Formula & Space group & Theory & Resistivity times mean free path along worst axis [×10⁻¹⁶ Ω m²] \\
\hline
monoclinic AgNiTe$_4$ & #10 & r2SCAN+rVV10 & 24.0 \\